r2SCAN gives La2Pd2AsPO2 [P4mm] (at 300 K) an ω at 50% κ_ph accumulation (100 nm grains) of 75 1/cm and an ω at 90% κ_ph accumulation (100 nm grains) of 344 1/cm.